Compound & Symmetry & Theory & Average electron effective mass [m0] \\
\hline
Cs2Na2Mg4As3P & I4mm, No. 107 & DFT-PBEsol & 0.14 \\
Ba2CdC3N6 & C2/m, No. 12 & DFT-PBEsol & 0.71 \\